Simulation summary

* PaCrS4 (C2/c): r2SCAN shifted to the HSE06 gap refractive index at long wavelengths 2.77, electronic permittivity 7.69, refractive index at 589 nm 3.15, birefringence at long wavelengths 0.284, birefringence at 589 nm 0.414, onset of direct absorption at 1 per μm 2.29 eV
* ZrCdNa2S4 (P2/m): r2SCAN shifted to the HSE06 gap refractive index at long wavelengths 2.48, electronic permittivity 6.15, refractive index at 589 nm 2.72, birefringence at long wavelengths 0.238, birefringence at 589 nm 0.374, onset of direct absorption at 1 per μm 1.90 eV